{"compound": "orthorhombic La2Ti2O7", "space_group": "Cmc2_1", "method": "HSE06", "calculated width of the largest electronic gap close to EF [eV]": 4.399, "calculated electronic gap between occupied and empty levels [eV]": 4.399, "lab value": "La2Ti2O7 (monoclinic perovskite, P21): band gap 3.8 eV"}
{"compound": "CsCl-type ScAg(110) slab", "system": "thickness t = 9.6 Å", "method": "PBE", "electron work function [eV]": 3.61}
{"compound": "ScBiAl2O6", "space_group": "R3", "system": "neutral Bi vacancy, 40-atom cell", "method": "LDA", "remark": "doubtful", "total magnetization of the cell [Bohr magnetons]": 0.000, "largest on-site spin moment [Bohr magnetons]": 0.000}
{"compound": "ZrSSe", "space_group": "P3m1", "system": "sheet, 3 layers", "method": "LDA", "remark": "doubtful", "ionization energy [eV]": 5.99}
{"compound": "BaPbHf2O6", "space_group": "I4mm", "method": "LDA", "mean clamped-ion dielectric constant": 5.414, "long-wavelength index of refraction (isotropic average)": 2.327, "birefringence n∥ − n⊥ relative to the optic axis": -0.027}
{"compound": "ordered Mo0.5W0.5PBr", "system": "ultrathin sheet", "method": "PBEsol", "remark": "doubtful", "electron affinity (EA) [eV]": 3.08}
{"compound": "ordered Ba1.75Sr0.25ZnS3", "space_group": "Pm", "method": "PET-MAD-S 1.6+D3(BJ) (machine-learned potential)", "mean atomic volume [A^3/atom]": 25.9}
{"compound": "AlB2-type MnB2", "system": "neutral interstitial hydrogen, 24-atom simulation cell, Mn-rich chemical potentials", "method": "r2SCAN", "formation enthalpy [eV]": 2.33}
{"compound": "BeO", "space_group": "P4_2/mnm", "system": "zinc substitutional on beryllium, site fraction 1/16", "method": "r2SCAN", "a [angstrom]": 4.673, "lattice parameter c [angstrom]": 2.724, "mean dopant–neighbour distance over the 4 closest atoms [angstrom]": 1.897, "relative variation of the volume per atom [%]": 4.148}
{"compound": "Ti2ReB2", "space_group": "P4/mbm", "system": "chromium substitutional on rhenium, site fraction 1/6", "method": "MACE-MPA-0 (machine-learned potential)", "substitutional energy [eV]": 0.87}
{"compound": "In2Al2GaAs4Sb", "space_group": "Cm", "method": "PET-OMAD-S (machine-learned potential)", "longitudinal wave speed cL in a polycrystal [km s⁻¹]": 4.386, "transverse elastic wave velocity in the polycrystal [km s⁻¹]": 2.410, "Debye temperature ΘD from the average sound velocity [K]": 269.7}
{"compound": "hexagonal Pd2Si(10-10) slab", "system": "thickness t = 11.1 Å", "method": "PBEsol", "remark": "doubtful: it includes the strain energy of another functional's geometry", "γ_surf [J m-2]": 1.82}